First-principles data

r2SCAN meta-GGA run on Ac2ZnSn (Fm-3m), -1% biaxial strain in the (001) plane finished: lowest q = 0 optical phonon frequency ν_opt (minus sign if imaginary) = 81.52 cm-1